PBEsol run on HgLuV [Fmm2] finished: d_max from Lu to its first coordination shell = 3.516 Å
PBE run on La2YLuO6 [Pm], -1.5% uniaxial strain along [100] finished: d_max from Lu to its first coordination shell = 2.359 Å, mean lateral strain ε_lat = 0.392 %
PBEsol run on AsGaLuP [Pmm2], biaxial ε_∥ = -1.6%, (010) plane finished: d_max from Lu to its first coordination shell = 2.674 Å, lattice strain Δd/d_0 of the (010) planes = 1.557 %
PBE run on LuO7ScSi2 [C2], under uniaxial strain of -1.5% in the [100] direction finished: d_max from Lu to its first coordination shell = 2.299 Å, mean lateral strain ε_lat = 0.492 %
PBE run on LuScTa2O8 [P2], +0.75% uniaxial strain along [001] finished: d_max from Lu to its first coordination shell = 2.295 Å, mean lateral strain ε_lat = -0.232 %
PBE run on Ga3LuO6 [Cm], biaxial ε_∥ = +1.2%, (010) plane finished: d_max from Lu to its first coordination shell = 2.266 Å, lattice strain Δd/d_0 of the (010) planes = -0.661 %
PBEsol run on C2CoLu2Rh [Pmmm], biaxial ε_∥ = -1.5%, (100) plane finished: d_max from Lu to its first coordination shell = 2.422 Å, lattice strain Δd/d_0 of the (100) planes = 0.567 %
PBEsol run on LuO3Y [P3m1], biaxial ε_∥ = -1%, (0001) plane (remark: doubtful) finished: d_max from Lu to its first coordination shell = 2.213 Å